BaSr2CaS4 (Cmmm), -3% biaxial strain in the (001) plane / PBEsol+D3 (remark: doubtful) / m_e*: 0.37 m₀
orthorhombic Rb3SbO4 (Imm2) / SCAN / m_e*: 0.46 m₀
InGaWO6 (P-31c) / DFT-r2SCAN / m_e*: 1.43 m₀
SiH3BrClF (Pnma) / r²SCAN+rVV10 / m_e*: 3.36 m₀